Simulation summary

We ran HSE06 on ordered Sr2Ca3O13P3 (space group P-1) and found that its calculated direct gap E_g^dir is 5.00 eV and its calculated band gap with SOC is 4.98 eV.

We ran HSE06 on Li2CaGeO4 (space group I-42m) and found that its calculated direct gap E_g^dir is 6.23 eV.